r2SCAN+rVV10 with HSE06 band edges predicts that Im-3m Li(110) on Cmce KO(111) (remark: this method failed a lab check: a barrier's change between two metals on one substrate) has an electron Schottky barrier of 3.21 eV and a hole Schottky barrier of 1.03 eV. r2SCAN+rVV10 with HSE06 band edges predicts that cubic BN(110) with a cubic YZn(110) overlayer (remark: this method failed a lab check: a barrier's change between two metals on one substrate) has an electron Schottky barrier of 2.75 eV and a hole Schottky barrier of 3.04 eV. r2SCAN with HSE06 band edges predicts that Ca2N on top of 6H-SiC(0001) (remark: this method failed its lab check) has an electron Schottky barrier of 1.52 eV and a hole Schottky barrier of 1.38 eV. r2SCAN with HSE06 band edges gives PdTe on top of SiGe(001) (remark: this method failed its lab check) an electron Schottky barrier of 0.78 eV and a hole Schottky barrier of 0.25 eV.